First-principles data

## tetragonal MgCdZn2S4 (space group I-42m), Cu_{Zn} center, 1/8 substitution
PBEsol+D3 results
remark: doubtful: it includes the strain energy of another functional's geometry
ΔE_sub: 1.9 eV